amorphous SiO2 of low density, one NH3 molecule, at one cell's lowest site, centred 2.4 Å from the nearest atom of the undisturbed glass, closest contact N to Si 2.03 Å, at rest by r2SCAN+rVV10 (remark: the glass is a bond-switching model) => 7th highest harmonic vibrational wavenumber of the guest in the rigid glass 740 1/cm, 8th highest harmonic vibrational wavenumber of the guest in the rigid glass 730 1/cm, 9th highest harmonic vibrational wavenumber of the guest in the rigid glass 370 1/cm, 10th highest harmonic vibrational wavenumber of the guest in the rigid glass 220 1/cm, 11th highest harmonic vibrational wavenumber of the guest in the rigid glass 210 1/cm, 12th highest harmonic vibrational wavenumber of the guest in the rigid glass 180 1/cm
a-SiOCN containing 11 at.% H (Si₄₀O₄₀N₁₈C₁₀H₁₄ cell), one CO2 molecule, at one cell's bottleneck, in a ring of 11 Si, 1 C, 3 N and 7 O atoms, centred 2.17 Å from the nearest atom of the undisturbed glass, closest contact C to H 2.32 Å, at the transition state by r2SCAN+rVV10 (remark: the glass is a bond-switching model; for the intact gas, which may also react with the glass) => rigid-host harmonic ω_max of the guest 2410 1/cm, rigid-host harmonic frequency ω of guest mode 2 (in descending order of frequency) 1350 1/cm, 3rd highest guest harmonic frequency in the frozen-host approximation 640 1/cm, 4th highest harmonic vibrational wavenumber of the guest in the rigid glass 620 1/cm, 5th highest harmonic vibrational wavenumber of the guest in the rigid glass 170 1/cm, 6th highest harmonic vibrational wavenumber of the guest in the rigid glass 150 1/cm
organosilicate glass (SiCOH) with 25% of its bridges as Si-CH₂-Si (Si₃₂C₁₆O₄₈H₃₂ model), one Kr atom, lowest-energy interstitial site of one cell, centre 2.76 Å from the nearest pristine host atom, shortest contact with the host Kr···H 2.89 Å, static configuration by r2SCAN+rVV10 (remark: the glass is a bond-switching model) => rigid-host harmonic ω_max of the guest 60 1/cm, rigid-host harmonic frequency ω of guest mode 2 (in descending order of frequency) 50 1/cm, 3rd highest guest harmonic frequency in the frozen-host approximation 30 1/cm
methylated silica glass (SiCOH) with three Si atoms for every two methyl groups (simulation cell Si₂₇C₁₈O₄₅H₅₄), one CO molecule, guest at the saddle point, in the migration bottleneck of one glass model, centred 1.86 Å from the nearest atom before gas insertion, tightest contact C to H 2.44 Å by r2SCAN+rVV10 (remark: the glass is a bond-switching model) => rigid-host harmonic ω_max of the guest 2170 1/cm, rigid-host harmonic frequency ω of guest mode 2 (in descending order of frequency) 170 1/cm, 3rd highest guest harmonic frequency in the frozen-host approximation 120 1/cm, 4th highest harmonic vibrational wavenumber of the guest in the rigid glass 120 1/cm, 5th highest harmonic vibrational wavenumber of the guest in the rigid glass 110 1/cm